Computed values

[LDA+SOC] ordered Na0.5Li0.5AlSe2 (I-4): m_h* (harmonic average over directions) = 0.568 m₀